Simulation summary

## Ge4Ir3La2Nb in P-4m2
r2SCAN meta-GGA results
N(EF) including spin-orbit coupling: 0.59 per eV per atom

## Ca4PtAg2 in R-3m
r2SCAN meta-GGA results
N(EF) including spin-orbit coupling: 0.57 per eV per atom

## CaPd6Pt3Sr2 in R-3m
r2SCAN meta-GGA results
N(EF) including spin-orbit coupling: 0.80 per eV per atom

## MoTa2V in P4/mmm
r2SCAN meta-GGA results
N(EF) including spin-orbit coupling: 0.97 per eV per atom

## Sr3Sn4 in Immm
r2SCAN meta-GGA results
N(EF) including spin-orbit coupling: 0.42 per eV per atom

## Ca3Pt7Zn2 in R-3m
r2SCAN meta-GGA results
N(EF) including spin-orbit coupling: 0.55 per eV per atom
cohesive energy with SOC: 4.65 eV/atom

## BiCHf2 in P6_3/mmc
r2SCAN meta-GGA results
N(EF) including spin-orbit coupling: 0.42 per eV per atom

## HfRhZn2 in Pmmn
r2SCAN meta-GGA results
N(EF) including spin-orbit coupling: 0.35 per eV per atom
cohesive energy with SOC: 4.09 eV/atom

## RbCePdTe3 in P21/m
r2SCAN+rVV10 results
N(EF) including spin-orbit coupling: 0.29 per eV per atom

## Pt2Sn7Sr3 in Cmmm
r2SCAN meta-GGA results
N(EF) including spin-orbit coupling: 0.46 per eV per atom

## RhIn8Bi2 in Cm
r2SCAN meta-GGA results
N(EF) including spin-orbit coupling: 0.45 per eV per atom

## Hf3Ni7Si4 in C2/m
r2SCAN meta-GGA results
N(EF) including spin-orbit coupling: 0.61 per eV per atom
cohesive energy with SOC: 5.65 eV/atom